| formula | symmetry | case | functional | result |
|---|---|---|---|---|
| BiCuW2O8 | P-1 | W vacancy | r2SCAN with HSE06 band edges | number of unpaired electrons in the -5 charge state 1; number of unpaired electrons in the -6 charge state 0.00 |
| orthorhombic Hg2AgBS4 | Pmn2_1, no. 31 | (110) surface plane, outermost layer Ag, subsurface S, from the bulk band edges | HSE06 | VBM depth below vacuum 5.95 eV |